- Sc₂GaN₃ (No. 139), -2.4% uniaxial strain along [001]: PET-OMat-S (machine-learned potential) strain energy Es 5.341 meV/atom, uniaxial normal stress (compression negative) -6.651 GPa
- TiWNi3Al3 (R3m), +3.6% shear strain between [11-20] and [0001]: SevenNet-l3i5 (machine-learned potential) strain energy Es 2.084 meV/atom, tangential stress 1.373 GPa